How well do first-principles methods describe RbPdF3 (Pm-3m)?

Density. Calculations give 5 g/cm³ with PBE, 5.1 g/cm³ with HSE06 and 5.2 g/cm³ with r2SCAN. Measurements give 5.2 g/cm³ (cubic perovskite, single crystal, X-ray) and 5.16 g/cm³ (cubic perovskite, single crystal, pycnometry).